First-principles data

crystal & symmetry & system & method & remark & result \\
\hline
In$_{2}$AsP & #122 & vacancy on the indium sublattice ($\mathrm{V_{In}}$) & DFT-HSE06 & further charges may be stable & charge-state transition level (1+/3-) referenced to the VBM 0.83 eV; charge-state transition level (1+/3-) under the CBM 0.08 eV \\
Nb$_{8}$Ir & #69 & - & DFT-r2SCAN & - & V$_{zz}$ at the Ir nucleus -5.99 ×10²¹ V/m²; η$_{Q}$(Ir) 0.69; abs(C$_{Q}$) for Ir 118 MHz; maximum iridium nuclear quadrupole resonance (NQR) frequency 63.7 MHz \\
Rh$_{3}$Ir$_{2}$Zn & #123 & iridium-193 Mössbauer spectra & DFT-r2SCAN & - & Ir quadrupole splitting -0.17 mm/s; V$_{zz}$ at the Ir nucleus -1.13 ×10²¹ V/m²; η$_{Q}$(Ir) 0.00 \\
LiVO$_{2}$(TeO$_{3}$) & #19 & - & DFT-r2SCAN & - & rms displacement u$_{rms}$ of Li along [100] at T = 298 K 0.119 Å; RMS atomic displacement (Li, b axis, 298 K) 0.123 Å; u$_{rms}$ of Li along c at 298 K 0.153 Å; rms displacement u$_{rms}$ of V along [100] at T = 298 K 0.079 Å; RMS atomic displacement (V, b axis, 298 K) 0.082 Å; u$_{rms}$ of V along c at 298 K 0.083 Å \\